{"compound": "TiFeRhGe", "space_group": "F-43m", "method": "r2SCAN meta-GGA", "unscreened plasma energy of free electrons [eV]": 2.77, "lowest plasmon [eV]": 18.87, "sunlight absorbed by an opaque piece [%]": 49, "daylight through a 10 nm film [%]": 23, "mean interband ε2 from 800 to 2500 nm": 27}
{"compound": "LaIrZn3", "space_group": "Cmcm", "method": "r2SCAN meta-GGA", "unscreened plasma energy of free electrons [eV]": 4.24, "least unscreened plasma energy over polarisations [eV]": 3.56, "lowest plasmon [eV]": 12.39, "plasmonic quality −ε1/ε2 at 633 nm": 0.46, "sunlight absorbed by an opaque piece [%]": 36, "daylight through a 10 nm film [%]": 29}
{"compound": "LaPt₃B", "space_group": "P4mm", "method": "r2SCAN meta-GGA", "unscreened plasma energy of free electrons [eV]": 3.61, "lowest plasmon [eV]": 14.18, "sunlight absorbed by an opaque piece [%]": 43, "daylight through a 10 nm film [%]": 19, "width of hyperbolic range [eV]": 0.00, "mean interband ε2 from 800 to 2500 nm": 26}
{"compound": "MoRu₃", "space_group": "P-6m2", "method": "r2SCAN meta-GGA", "unscreened plasma energy of free electrons [eV]": 7.11, "least unscreened plasma energy over polarisations [eV]": 6.50, "lowest plasmon [eV]": 10.95, "plasmonic quality −ε1/ε2 at 633 nm": 0.11, "sunlight absorbed by an opaque piece [%]": 28, "daylight through a 10 nm film [%]": 7}
{"compound": "Sc₃Cu₄Sn₄", "space_group": "Immm", "method": "r2SCAN meta-GGA", "unscreened plasma energy of free electrons [eV]": 3.03, "least unscreened plasma energy over polarisations [eV]": 2.32, "lowest plasmon [eV]": 14.24, "sunlight absorbed by an opaque piece [%]": 48, "daylight through a 10 nm film [%]": 20, "width of hyperbolic range [eV]": 0.00}
{"compound": "scandium monoxide", "space_group": "P6₃/m", "method": "r2SCAN meta-GGA", "unscreened plasma energy of free electrons [eV]": 2.04, "least unscreened plasma energy over polarisations [eV]": 0.88, "lowest plasmon [eV]": 2.86, "interband onset [eV]": 0.35, "width of clear window above plasmon [eV]": 0.00, "sunlight absorbed by an opaque piece [%]": 68}
{"compound": "Mg₆NiCu₅", "space_group": "Immm", "method": "r2SCAN meta-GGA", "unscreened plasma energy of free electrons [eV]": 7.24, "least unscreened plasma energy over polarisations [eV]": 7.04, "plasmonic quality −ε1/ε2 at 633 nm": 0.74, "sunlight absorbed by an opaque piece [%]": 20, "daylight through a 10 nm film [%]": 21, "mean interband ε2 from 800 to 2500 nm": 22}
{"compound": "Ba₂Pt₄AuSn₃", "space_group": "P-4m2", "method": "r2SCAN meta-GGA", "unscreened plasma energy of free electrons [eV]": 4.28, "least unscreened plasma energy over polarisations [eV]": 2.71, "lowest plasmon [eV]": 11.45, "plasmonic quality −ε1/ε2 at 633 nm": 0.32, "sunlight absorbed by an opaque piece [%]": 40, "daylight through a 10 nm film [%]": 36}
{"compound": "Sc2MgRh3", "space_group": "P-3m1", "method": "r2SCAN meta-GGA", "unscreened plasma energy of free electrons [eV]": 4.68, "least unscreened plasma energy over polarisations [eV]": 4.41, "lowest plasmon [eV]": 10.39, "plasmonic quality −ε1/ε2 at 633 nm": 0.45, "sunlight absorbed by an opaque piece [%]": 39, "daylight through a 10 nm film [%]": 37}
{"compound": "CaPdIn₅", "space_group": "P4/mmm", "method": "r2SCAN meta-GGA", "unscreened plasma energy of free electrons [eV]": 5.79, "least unscreened plasma energy over polarisations [eV]": 5.11, "lowest plasmon [eV]": 11.60, "plasmonic quality −ε1/ε2 at 633 nm": 0.83, "sunlight absorbed by an opaque piece [%]": 27, "daylight through a 10 nm film [%]": 22}
{"compound": "Mg₂Pd₅Sb₂", "space_group": "P4/mmm", "method": "r2SCAN meta-GGA", "unscreened plasma energy of free electrons [eV]": 4.31, "least unscreened plasma energy over polarisations [eV]": 4.24, "lowest plasmon [eV]": 11.20, "plasmonic quality −ε1/ε2 at 633 nm": 0.67, "sunlight absorbed by an opaque piece [%]": 35, "daylight through a 10 nm film [%]": 27}
{"compound": "La₄Sb₂TeS", "space_group": "Imma", "method": "r²SCAN+rVV10", "unscreened plasma energy of free electrons [eV]": 3.33, "least unscreened plasma energy over polarisations [eV]": 3.19, "lowest plasmon [eV]": 1.26, "width of clear window above plasmon [eV]": 0.00, "sunlight absorbed by an opaque piece [%]": 62, "daylight through a 10 nm film [%]": 50}